Calculated properties

When the recoil ejection of HCl from the surface of monoclinic HfO2(-111), OH-terminated with 2.3 terminal and 2.3 bridging groups per nm², to which 6.1 HCl per nm² were added (0.3374 eV recoil of HCl as a whole along the outward surface normal, no covalent bonds to the surface, Cl outermost, 1.31 nm² cell, 0 K, single trajectory) is calculated with r2SCAN molecular dynamics, the maximum attractive force on the departing HCl is 0.19 eV/Å, the Δz of HCl at F_max is 0.52 Å, the emission angle θ with respect to the surface normal as the HCl comes clear is 12 °, the in-plane translational energy of HCl on leaving the surface is 0.00 eV, the kinetic energy of HCl in its center-of-mass frame as it clears the surface is 0.00 eV and the kinetic energy in the slab upon escape of the HCl species is 0.00 eV.